First-principles data

Within DFT-r2SCAN, the (10-14) surface of Co3Ru4 (R-3m) (remark: perhaps lowered by a distortion) is found to have a surface energy γ of 2.6 J m⁻².
Within r2SCAN+rVV10, the (11-20) surface of Mg2ZnAs2 (P3m1) is found to have a surface energy γ of 0.9 J m⁻².